We ran HSE03 on Mn<sub>5</sub>Sn<sub>6</sub> in Immm (remark: not the ground state) and found that its average DOS within approximately ±0.4 eV of the Fermi level is 0.519 states/eV per atom, its spin polarization ratio near the Fermi energy is -35.04 % and its maximum atom-resolved spin moment is 3.957 Bohr magnetons.

We ran PBEsol on molybdenum monoarsenide in P6<sub>3</sub>/mmc and found that its average DOS within approximately ±0.4 eV of the Fermi level is 0.508 states/eV per atom, its G<sub>Hill</sub> is 118.6 GPa, its E<sub>Hill</sub> is 297.2 GPa, its Poisson's ratio (Voigt–Reuss–Hill average) is 0.253, its aggregate compressional wave velocity V<sub>P</sub> is 6.320 km/s and its transverse wave speed c<sub>T</sub> in a polycrystalline solid is 3.632 km/s.

When Al<sub>5</sub>Ga<sub>3</sub>N<sub>7</sub>P in P3m1 is calculated with r2SCAN+D3(BJ), the average DOS within approximately ±0.4 eV of the Fermi level is 0.056 states/eV per atom.

When AlCa<sub>8</sub>CdHg<sub>6</sub> in Cmmm is calculated with BEEF-vdW, the average DOS within approximately ±0.4 eV of the Fermi level is 0.616 states/eV per atom.

We ran r2SCAN on Ti3CrCN in Amm2 (spins parallel) and found that its average DOS within approximately ±0.4 eV of the Fermi level is 0.474 states/eV per atom, its spin polarization ratio near the Fermi energy is -3.32 % and its maximum atom-resolved spin moment is 1.304 Bohr magnetons.

We ran r2SCAN on C<sub>8</sub>CrTa<sub>4</sub>WZr<sub>2</sub> in P-1 (+3% biaxial strain parallel to (001)) and found that its average DOS within approximately ±0.4 eV of the Fermi level is 0.320 states/eV per atom, its spin polarization ratio near the Fermi energy is 1.35 %, its maximum atom-resolved spin moment is 2.493 Bohr magnetons, its energy relative to the unstrained structure is 37.40 meV per atom and its ⟨σ<sub>∥</sub>⟩ (tension positive) is 16.87 GPa.

When SrLaPd2As2 in Imm2 is calculated with HISS, the average DOS within approximately ±0.4 eV of the Fermi level is 0.215 states/eV per atom.

We ran PBEsol on Hf8NiCo3 in P4/mmm and found that its average DOS within approximately ±0.4 eV of the Fermi level is 1.028 states/eV per atom, its spin polarization ratio near the Fermi energy is -8.30 % and its maximum atom-resolved spin moment is 0.541 Bohr magnetons.

We ran vdW-DF-C09 on Pt5Cu7 in Cm (+3% biaxial strain in the (001) plane) and found that its average DOS within approximately ±0.4 eV of the Fermi level is 0.651 states/eV per atom.

We ran OFR2 on C<sub>2</sub>Ga<sub>2</sub>VZr<sub>3</sub> in P-3m1 and found that its average DOS within approximately ±0.4 eV of the Fermi level is 0.469 states/eV per atom.

When As<sub>3</sub>GaIn<sub>2</sub> in C2/m (with the lattice vectors of In<sub>2</sub>GaSb<sub>3</sub>) is calculated with PBEsol, the average DOS within approximately ±0.4 eV of the Fermi level is 0.423 states/eV per atom.

We ran HSE06+D3(BJ) on C<sub>4</sub>N<sub>5</sub>Se<sub>3</sub> in P-1 (P = 4.5 GPa) and found that its average DOS within approximately ±0.4 eV of the Fermi level is 0.120 states/eV per atom.